Computed values

Formula & Case & Functional & Remark & log10 A (s⁻¹), reaction from the adsorbed state, 250 °C & Decadic logarithm of the rate coefficient in s⁻¹ for reaction out of the adsorbed state at 250 °C \\
\hline
amorphous SiO$_{2}$ surface with an OH density of 4.1 nm⁻² & reaction AcOH → OAc* + H* (by O-H scission, opening one of the surface's Si-O bonds; AcOH = acetic acid), 1.45 nm² supercell, gas pressure 10 Pa & transition-state theory on r2SCAN+rVV10 & this method missed its lab check on sticking probabilities; a lower path may exist; one patch of a glass that a learned potential made; the slab has a lower form; with estimated vibrations & 12.2 & -2.0 \\
clean W(110) & reaction [C3H7O]* + Hf(NMe2)4 → NMe2* + [C3H7O]Hf(NMe2)3 (Hf(NMe2)4 = tetrakis(dimethylamido)hafnium) at a full inhibitor layer of isopropanol (bound by iPrOH → C3H7O* + ½ H2; 4.0 per nm²), less one molecule per cell,, 1.48 nm² supercell, gas pressure 10 Pa & transition-state theory on r2SCAN+rVV10 & not checked against measurements; from a constrained structure, not a true saddle; with estimated vibrations & 8.5 & -3.0 \\